Computed values

We ran RPBE on NbPd2 intermetallic (Immm) (remark: not checked against measurements) and found that its S_F, summed over both spins is 34.7 Å⁻², its average Fermi velocity is 5.63 ×10⁵ m/s and its g(E_F), electronic density of states per atom at the Fermi level is 0.653 states/(eV atom). When vacancy-mediated Zn diffusion on the Al sublattice in corundum (Al2O3) (path: the lowest for long-range travel along one line, charge -4) is calculated with HSE06 hybrid DFT (remark: the pair may not be bound; a rival form or path lies close; not checked against measurements), the volume of migration, defined as +∂E_m/∂p is 4.4 Å³, the dE_m/dε for in-plane biaxial strain, (001) plane (ε > 0 in tension) is -148 meV/%, the minimum strain derivative of the migration barrier over orientations, uniaxial stress along [100] (tensile strain positive) is -151 meV/% and the maximum strain derivative of the migration barrier over orientations, uniaxial stress along [100] (tensile strain positive) is 32 meV/%. We ran ωB97M(2)//PBE0-D3(BJ) on the gas-phase reaction [Mg(OtBu)2]2 → 2 Mg(OtBu)2 (remark: not checked against measurements) and found that its dissociation enthalpy ΔH at 298 K is 298.9 kJ mol⁻¹. We ran ωB97X-D3(BJ) on gaseous SbOBr⁻ (doublet, anion of: bromooxoantimony) and found that its zero-point energy E_ZP is 0.072 eV. When the reaction Ru(Me-amd)2(CO)* → Ru(Me-amd)(CO)* + Me-amd* on Ru(10-11) (Me-amd: N,N'-dimethylacetamidinate) is calculated with harmonic transition-state theory on rev-vdW-DF2 (remark: this method missed its lab check on barriers; close to its periodic image, so may depend on the cell's size), the log10 of the reverse rate constant in s⁻¹ at 300 °C, per site at unit coverages is 3.4. When the W-O pair (W_In–O_i) in InGaZnO4 (indium gallium zinc oxide) (P2/m) (Ga and Zn ordered in rows, charge +1, on the In site with 6 O at 2.17 to 2.23 Å, atom: W with 7 O at 1.82 to 2.18 Å, part of the defect) is calculated with r2SCAN meta-GGA, the net Bader charge on W in the ground state is 3.02 e. When the Si-vacancy pair (Si_N–V_N) in β-Si3N4 (3-fold Si-coordinated N site (mean distance 1.73 Å) and 3-fold Si-coordinated N site (mean distance 1.74 Å), total magnetic moment 1 μB for q = +1 and 0 μB for q = 0, metastable configuration for q = +1) is calculated with HSE06 hybrid DFT (remark: such values missed their lab check), the free-to-bound emission linewidth at 0 K (electron capture in charge state +1) is 0.59 eV. We ran PBE0-D3(BJ)//ωB97X-D3(BJ) on the gas-phase dissociative electron attachment e⁻ + Ir(EtCp)(CO) → Ir(CO)⁻ + EtCp (remark: not checked against measurements; a ground state's spin is unsure) and found that its thermochemical threshold at 0 K is 2.05 eV.